Within r2SCAN+rVV10 with HSE06 band edges, rock-salt MgO (100)/tetragonal InGaSb₂ (001) [zincblende (100)] is found to have a VBM of MgO relative to InGaSb₂ of -3.10 eV and a CBM of MgO relative to InGaSb₂ of 3.48 eV.
Within r2SCAN+rVV10, F-43m ZnS(100) on P43212 SiO2(001) is found to have a shortest interfacial contact distance of 2.01 Å.
the tetragonal TaO₂ (100)/cubic ScPt₃ (111) interface was studied in r2SCAN+rVV10, where its work of separation equals 2.42 J m⁻², its shortest interfacial contact distance equals 2.04 Å and its ΔΦ (TaO₂ relative to ScPt₃) equals -0.495 eV.
the junction between InₓGa₁₋ₓN (x = 0.125) and AlN, (0001) orientation, at the in-plane lattice constant of Al₀.₆₂₅Ga₀.₃₇₅N was studied in HSE06+SOC (remark: this method failed a lab check: barrier for holes), where its VBM of In₀.₁₂₅Ga₀.₈₇₅N relative to AlN equals 0.884 eV.
Fm-3m CoSi2(111) on I4/mmm Ca4P2O(001) was studied in r2SCAN+rVV10, where its shortest interfacial contact distance equals 2.47 Å and its potential step due to the interface dipole equals 2.58 eV.
Within r2SCAN+rVV10, the hexagonal HfB₂ (0001)/cubic K₂Se (111) interface is found to have a shortest interfacial contact distance of 3.17 Å and a potential step due to the interface dipole of 2.85 eV.
Within HSE06+SOC, the junction between AlₓGa₁₋ₓN (x = 0.6875) and AlN, (101̄0) orientation, at the in-plane lattice constant of Al₀.₅Ga₀.₅N (remark: this method failed a lab check: barrier for holes) is found to have a VBM of Al₀.₆₈₇₅Ga₀.₃₁₂₅N relative to AlN of 0.366 eV.
Fm-3m ThN(100) on Fm-3m CaS(100) was studied in r2SCAN+rVV10 (remark: this method failed a lab check: work of separation), where its work of separation equals 0.729 J m⁻².
Within r2SCAN, Fe4 Hf1 Sb4 Ti3 in I4̄2m, No. 121 is found to have a formation energy of -0.35 eV atom⁻¹.
the cubic Co₂MnSi (110)/orthorhombic CaTiO₃ (001) interface was studied in r2SCAN+rVV10, where its shortest interfacial contact distance equals 1.88 Å and its potential step due to the interface dipole equals 1.05 eV.
cubic KMgF₃ (100)/perovskite CaSnO₃ (010) was studied in r2SCAN+rVV10 with HSE06 band edges, where its VBM of KMgF₃ relative to CaSnO₃ equals -3.14 eV and its CBM of KMgF₃ relative to CaSnO₃ equals 2.45 eV.
Within r2SCAN+rVV10 with HSE06 band edges, rock-salt KF (100)/cubic ZrO₂ (110), coincidence cell 2 is found to have a VBM of KF relative to ZrO₂ of -3.02 eV and a CBM of KF relative to ZrO₂ of 0.387 eV.
Within r2SCAN, Hf1 In1 Ti2 in P4/mmm, No. 123 is found to have a largest site-resolved magnetic moment of 0.87 μ_B, a magnetic polarization J of 0.00 T, a magnitude of the spin polarisation P at the Fermi energy of 0.00 % and a FM stabilisation energy against the most favourable competing order of -54 meV per magnetic atom.
cubic antiperovskite Mg₃PN was studied in r2SCAN, where its net spin moment equals 0.00 Bohr magnetons per atom.
Ti3N2 in Immm was studied in r2SCAN+rVV10, where its atomic volume equals 11.3 Å^3/atom.
Within r2SCAN+rVV10 with HSE06 band edges, a film of cubic TaN (100) on cubic Sc₂O₃ (100) (remark: this method failed a lab check: a barrier's change between two metals on one substrate) is found to have a ΦBn of 1.69 eV and a ΦBp of 4.00 eV.
cubic NaCl (100)/X₁-La₂SiO₅ (101̄) was studied in r2SCAN+rVV10 with HSE06 band edges, where its VBM of NaCl relative to La₂SiO₅ equals -0.713 eV and its CBM of NaCl relative to La₂SiO₅ equals -0.269 eV.
Within r2SCAN+rVV10 with HSE06 band edges, a film of rhombohedral Ti₈C₅ (011̄5) on hexagonal AlN (101̄0) (remark: this method failed a lab check: a barrier's change between two metals on one substrate) is found to have a ΦBn of 2.49 eV and a ΦBp of 3.16 eV.
Fm-3m Li3Sb(100) on F-43m BeSe(100), fit 2 was studied in r2SCAN+rVV10, where its work of separation equals 1.14 J m⁻², its shortest interfacial contact distance equals 2.42 Å and its potential step due to the interface dipole equals -2.10 eV.
Within r2SCAN+rVV10, the cubic Ag₃PO₄ (110)/cubic ZnAl₂O₄ (110) interface is found to have a work of separation of 1.71 J m⁻², a shortest interfacial contact distance of 1.84 Å and a potential step due to the interface dipole of -1.42 eV.
Within r2SCAN+rVV10, a bilayer with PtTeSe on top of WTe₂ is found to have an areal binding energy of 16.8 meV/Å^2, an interlayer distance d of 3.63 Å and an interface dipole barrier of 0.329 eV.
Within r2SCAN+rVV10, the trigonal SiO₂ (101̄1)/cubic C (111) interface, coincidence cell 4 is found to have a shortest interfacial contact distance of 1.39 Å.
a film of bcc Cr (110) on cubic ZnSe (110) was studied in r2SCAN+rVV10 with HSE06 band edges (remark: this method failed a lab check: a barrier's change between two metals on one substrate), where its ΦBn equals -0.0162 eV and its ΦBp equals 2.36 eV. Measurements on Cr on ZnSe find a Schottky barrier for electrons of 1.26 eV (Cr/Au contact, vapour-phase-grown ZnSe).
cubic LiBr (100)/orthorhombic Sc₂S₃ (001), coincidence cell 2 was studied in r2SCAN+rVV10 with HSE06 band edges, where its VBM of LiBr relative to Sc₂S₃ equals -1.15 eV and its CBM of LiBr relative to Sc₂S₃ equals 3.05 eV.